First-principles data

trigonal Br6 Rb1 Sn1 V1 in P312, no. 149; r2SCAN+U+rVV10 shifted to the HSE06 gap; calculated absorption onset energy minus bandgap 0.02 eV; threshold energy for direct absorption of 10 per micrometer 1.22 eV; direct optical absorption coefficient α at λ = 589 nm 0.00 per μm; ideal solar cell efficiency for a 0.5 μm thick absorber with direct absorption only 15.8 %
tetragonal C1 Fe2 Ga1 Ru1 in P4/mmm, no. 123; r²SCAN; largest sphere-integrated spin magnetic moment 2.28 Bohr magnetons; energy of the lowest competing magnetic order relative to the lowest altermagnetic order -252 meV per magnetic atom